| crystal | space group | system | theory | remark | result | lab value |
|---|---|---|---|---|---|---|
| monoclinic Ca<sub>3</sub>MgZn<sub>2</sub>N<sub>2</sub>P<sub>2</sub> | Pm | - | PBEsol | - | hole effective mass (harmonic mean over directions) 0.262 m0; median photon energy of the optical transitions 3.776 eV | - |
| monoclinic ScGa<sub>2</sub>AlN<sub>4</sub> (scandium gallium aluminum nitride) | Pm | - | PBEsol | doubtful | hole effective mass (harmonic mean over directions) 0.631 m0 | - |
| Be4Mg2SeTe5 | Cm | - | BEEF-vdW | doubtful | hole effective mass (harmonic mean over directions) 0.399 m0 | - |
| orthorhombic BrI | Cmcm | - | r2SCAN+D3(BJ) | - | hole effective mass (harmonic mean over directions) 1.326 m0 | - |
| InAl5As3P3 | P3m1 | -2.25% uniaxial strain along [11-20], other dimensions held | GLLB-SC | - | hole effective mass (harmonic mean over directions) 0.329 m0 | - |
| orthorhombic PbS (lead sulfide) | Cmcm | - | r2SCAN+rVV10 | - | hole effective mass (harmonic mean over directions) 0.226 m0 | PbS (halite, Fm-3m): hole mass 0.1 m_e (density-of-states) |
| monoclinic B<sub>2</sub>S<sub>2</sub>O<sub>9</sub> | C2 | +1% biaxial strain in the (001) plane | r2SCAN+rVV10 | - | hole effective mass (harmonic mean over directions) 2.749 m0 | - |
| CsYHgSe3 | Cmcm | +1.5% uniaxial strain along [010] | TASK | doubtful | hole effective mass (harmonic mean over directions) 0.593 m0 | - |
| CaCdMo2O8 | I-4 | - | LDA | doubtful | hole effective mass (harmonic mean over directions) 2.258 m0 | - |
| monoclinic SnPt<sub>2</sub>O<sub>6</sub> (tin platinum oxide) | C2/m | - | HLE16 | doubtful | hole effective mass (harmonic mean over directions) 3.082 m0 | - |
| monoclinic C<sub>10</sub>H<sub>4</sub>Br<sub>4</sub>N<sub>2</sub> | Cc | at 2 GPa | LDA | - | hole effective mass (harmonic mean over directions) 7.010 m0 | - |
| tetragonal BP (boron phosphide) | P4<sub>2</sub>/mnm | - | GFN1-xTB (tight binding) | - | hole effective mass (harmonic mean over directions) 0.316 m0 | - |